Ca3YAl8 (space group P3m1); DFT-r2SCAN; states at the Fermi level 0.50 per eV per atom
LaPt3P (space group I4mm); DFT-r2SCAN; states at the Fermi level 0.46 per eV per atom
ZrFe4As2 (space group P42/mnm); DFT-r2SCAN; states at the Fermi level 0.57 per eV per atom
Mg2IrPt (space group Fm-3m); DFT-r2SCAN; states at the Fermi level 0.30 per eV per atom
Hf2RhGa2 (space group P4/mbm); DFT-r2SCAN; states at the Fermi level 0.42 per eV per atom
YCu2GaSi (space group I4mm); DFT-r2SCAN; states at the Fermi level 0.30 per eV per atom
La2Fe5Co12 (space group R-3m); DFT-r2SCAN; states at the Fermi level 0.81 per eV per atom
SmAgPb (space group P63mc); DFT-r2SCAN; states at the Fermi level 0.13 per eV per atom
Y2NiN2 (space group I4/mmm); DFT-r2SCAN; states at the Fermi level 0.13 per eV per atom
Nb6Mo5Cr (space group Immm); DFT-r2SCAN; states at the Fermi level 0.61 per eV per atom
NiAuZn2 (space group I4/mmm); DFT-r2SCAN; states at the Fermi level 0.32 per eV per atom
Fe3Ga4 (space group C2/m); DFT-r2SCAN; states at the Fermi level 0.35 per eV per atom
LaNi3Pt2 (space group P6/mmm); DFT-r2SCAN; states at the Fermi level 0.65 per eV per atom
TiNbGe (space group P4/nmm); DFT-r2SCAN; states at the Fermi level 0.48 per eV per atom
Zr3Pd3ZnIn2 (space group Amm2); DFT-r2SCAN; states at the Fermi level 0.36 per eV per atom
Ca2MgPd (space group P4/mmm); DFT-r2SCAN; states at the Fermi level 0.69 per eV per atom
Zr5Ge4 (space group P41212); DFT-r2SCAN; states at the Fermi level 0.57 per eV per atom
Th6PdSb2 (space group P-62m); r2SCAN+rVV10; states at the Fermi level 0.95 per eV per atom
Mn2CoPt5 (space group Pbam); DFT-r2SCAN; states at the Fermi level 0.49 per eV per atom
Ca2MnRhO6 (space group C2/m); r2SCAN+U; states at the Fermi level 0.37 per eV per atom
MgTiRhIn (space group P4mm); DFT-r2SCAN; states at the Fermi level 0.25 per eV per atom
Ba2PtS3 (space group Immm); r2SCAN+rVV10; states at the Fermi level 0.36 per eV per atom
Mg6AgGa2 (space group C2/m); DFT-r2SCAN; states at the Fermi level 0.31 per eV per atom
Ca2MgCu (space group Cmcm); DFT-r2SCAN; states at the Fermi level 0.72 per eV per atom